DFT results

formula & space group & theory & result & expt. \\
\hline
NbTaC$_2$ & Pmmn, no. 59 & SevenNet-l3i5 (machine-learned potential) & bulk modulus 311 GPa & - \\
rock-salt cadmium telluride & Fm-3m, no. 225 & GGA-PBE & formation energy -0.28 eV/atom & CdTe (F-43m): formation enthalpy = -102 kJ/mol (293 K) \\